DFT results

Formula; Symmetry; System; Theory; D(E) averaged from about 0.4 eV below to about 0.4 eV above E_F [states/eV per atom]
Sn2S2SeTe; P3m1, trigonal; ordered P3m1 structure with 30% unlike-atom pairs; LDA; 0.272
W3NbS2Se6; P3m1, trigonal; (0001)-plane biaxial strain: +3.6%; LDA; 0.233